At the DFT-r2SCAN level, an O atom (bonded to 3 In and 1 Ga; 3.26 Å from the defect) at an O vacancy with one H 2.2 Å away (charge -1; as H on metal; the missing O was bonded to 2 In and 1 Zn; the metals nearest to the vacant site are In at 1.6 Å, Zn at 1.7 Å, In at 2.4 Å, Ga at 3.3 Å and In at 3.5 Å) in amorphous 3:1:1 indium-gallium-zinc oxide (remark: such values missed their lab check; a learned potential made the glass; it may ionize in a larger cell; metals trap two of the electrons, and in HSE06 such forms are almost never as stable as charge +1) shows a ¹⁷O QCC (C_Q) of -2.09 MHz and a η (EFG) of 0.77. At the HSE06 on r2SCAN geometries level, an O atom (bonded to 3 Ga; to 3 Ga and 1 Zn without the defect; 3.37 Å from the defect) at interstitial H (charge -1; as a hydroxyl; nearest metals Zn at 2.2 Å, Zn at 2.3 Å, Ga at 2.4 Å, Ga at 2.5 Å and Zn at 2.6 Å) in amorphous Ga-Zn oxide (Ga:Zn = 1:1) (remark: such values missed their lab check; a learned potential made the glass; metals trap two of the electrons; includes a lasting rearrangement of the glass) shows a ¹⁷O QCC (C_Q) of 4.80 MHz. According to LAK on r2SCAN geometries, an O atom (bonded to 3 In and 1 Ga; to 4 In without the defect; 3.62 Å from the defect) at interstitial H (charge +1; as a hydroxyl; nearest metals In at 2.8 Å, Zn at 2.8 Å, In at 2.9 Å, Ga at 3.4 Å and In at 3.7 Å) in amorphous In-Ga-Zn oxide (In:Ga:Zn = 10:1:1) (remark: such values missed their lab check; a learned potential made the glass; includes a lasting rearrangement of the glass) has a ¹⁷O QCC (C_Q) of -3.49 MHz. According to HSE06 on r2SCAN geometries, an O atom (bonded to 3 In and 1 Zn at 1.98 to 2.35 Å) in amorphous indium-zinc oxide (5:1 In:Zn) (defect-free, quenched sample 5) (remark: such values missed their lab check; a learned potential made the glass) has a ¹⁷O QCC (C_Q) of -2.99 MHz. At the HSE06 on r2SCAN geometries level, an O atom (bonded to 2 In and 1 Ga; 2.69 Å from the defect) (the higher in coupling of 2 such) at an O vacancy holding two H (charge 0; as two H on metals; the missing O was bonded to 3 In and 1 Ga; nearest metals In at 1.9 Å, In at 2.1 Å, Ga at 2.4 Å, In at 2.5 Å and In at 3.9 Å) in amorphous indium-gallium oxide (1:1 In:Ga) (remark: such values missed their lab check; a learned potential made the glass) shows a ¹⁷O QCC (C_Q) of 4.64 MHz. At the DFT-r2SCAN level, an O atom (bonded to 3 In and 1 Ga at 1.87 to 2.47 Å) in amorphous indium-gallium oxide (1:2 In:Ga) (defect-free, quenched sample 5) (remark: such values missed their lab check; a learned potential made the glass) shows a ¹⁷O QCC (C_Q) of 2.39 MHz and a η (EFG) of 0.40. At the DFT-r2SCAN level, an O atom (bonded to 3 Ga; 2.67 Å from the defect) at an O vacancy holding two H (charge 0; as two H on metals; the missing O was bonded to 3 Ga; nearest metals Ga at 1.9 Å, Ga at 2.0 Å, Ga at 2.1 Å, Ga at 3.7 Å and Ga at 3.9 Å) in amorphous In-Ga oxide (In:Ga = 1:5) (remark: such values missed their lab check; a learned potential made the glass) shows a ¹⁷O QCC (C_Q) of 5.56 MHz and a η (EFG) of 0.13. At the LAK on r2SCAN geometries level, an O atom (bonded to 2 In and 2 Zn; to 1 In and 3 Zn without the defect; 2.54 Å from the defect) at interstitial H (charge -1; as a hydroxyl; nearest metals Zn at 2.3 Å, In at 2.5 Å, Zn at 2.5 Å, Zn at 2.7 Å and In at 3.0 Å) in amorphous indium-zinc oxide (1:1 In:Zn) (remark: such values missed their lab check; a learned potential made the glass; it may ionize in a larger cell; metals trap two of the electrons, and in HSE06 such forms are almost never as stable as charge +1; includes a lasting rearrangement of the glass) shows a ¹⁷O QCC (C_Q) of 2.09 MHz. At the LAK on r2SCAN geometries level, an O atom (bonded to 1 In, 1 Ga and 2 Zn; 3.05 Å from the defect) at an O vacancy (charge +2; the missing O was bonded to 1 In, 2 Ga and 1 Zn; nearest metals In at 2.0 Å, Ga at 2.3 Å, Zn at 2.4 Å, Ga at 2.4 Å and In at 2.7 Å) in amorphous 1:3:2 indium-gallium-zinc oxide (remark: such values missed their lab check; a learned potential made the glass; includes a lasting rearrangement of the glass) shows a ¹⁷O QCC (C_Q) of 2.86 MHz. According to HSE06 on r2SCAN geometries, an O atom (bonded to 1 In and 3 Zn; 2.77 Å from the defect) at an O vacancy holding two H (charge +2; as one H on metal and a hydroxyl; the missing O was bonded to 4 Zn; nearest metals Zn at 1.9 Å, Zn at 1.9 Å, Zn at 2.1 Å, Zn at 3.2 Å and Zn at 3.4 Å) in amorphous indium-zinc oxide (1:3 In:Zn) (remark: such values missed their lab check; a learned potential made the glass) has a ¹⁷O QCC (C_Q) of -2.05 MHz. At the HSE06 on r2SCAN geometries level, an O atom (bonded to 1 In, 1 Ga and 2 Zn at 1.88 to 2.20 Å) in melt-quenched amorphous InGaZnO4 (quench rate 3 K/ps) (defect-free, quenched sample 6) (remark: such values missed their lab check; a learned potential made the glass) shows a ¹⁷O QCC (C_Q) of 1.62 MHz. According to HSE06 on r2SCAN geometries, an O atom (bonded to 4 Zn; 3.99 Å from the defect) at interstitial H (charge +1; as a hydroxyl; nearest metals Zn at 2.3 Å, Zn at 2.3 Å, Zn at 2.4 Å, Zn at 2.6 Å and Zn at 2.9 Å) in amorphous gallium-zinc oxide (1:5 Ga:Zn) (remark: such values missed their lab check; a learned potential made the glass) has a ¹⁷O QCC (C_Q) of 1.67 MHz. At the DFT-r2SCAN level, an O atom (bonded to 1 In and 2 Ga; 2.46 Å from the defect) at an O vacancy holding one H (charge -1; as H on metal; the missing O was bonded to 1 In and 2 Ga; nearest metals In at 1.8 Å, Ga at 1.8 Å, Ga at 2.4 Å, Ga at 3.2 Å and Ga at 3.3 Å) in amorphous 1:4:1 indium-gallium-zinc oxide (remark: such values missed their lab check; a learned potential made the glass; metals trap two of the electrons, and in HSE06 such forms are almost never as stable as charge +1) shows a ¹⁷O QCC (C_Q) of 4.36 MHz and a η (EFG) of 0.49. According to LAK on r2SCAN geometries, an O atom (bonded to 4 Zn; 3.92 Å from the defect) at an O vacancy (charge +2; the missing O was bonded to 1 In and 3 Zn; nearest metals Zn at 1.9 Å, Zn at 2.3 Å, In at 2.3 Å, Zn at 2.6 Å and Zn at 2.9 Å) in amorphous indium-zinc oxide (1:2 In:Zn) (remark: such values missed their lab check; a learned potential made the glass) has a ¹⁷O QCC (C_Q) of 1.17 MHz. At the DFT-r2SCAN level, an O atom (bonded to 2 In and 1 Ga at 1.89 to 2.10 Å) in amorphous In-Ga-Zn oxide (In:Ga:Zn = 4:1:1) (defect-free, quenched sample 6) (remark: such values missed their lab check; a learned potential made the glass) shows a ¹⁷O QCC (C_Q) of 2.42 MHz and a η (EFG) of 0.60. According to LAK on r2SCAN geometries, an O atom (bonded to 1 In and 2 Ga; 2.77 Å from the defect) at interstitial H (charge +1; as a hydroxyl; nearest metals Ga at 2.4 Å, Ga at 2.4 Å, Zn at 2.6 Å, Zn at 2.7 Å and In at 2.8 Å) in amorphous In-Ga-Zn oxide (In:Ga:Zn = 1:2:1) (remark: such values missed their lab check; a learned potential made the glass) has a ¹⁷O QCC (C_Q) of 4.26 MHz.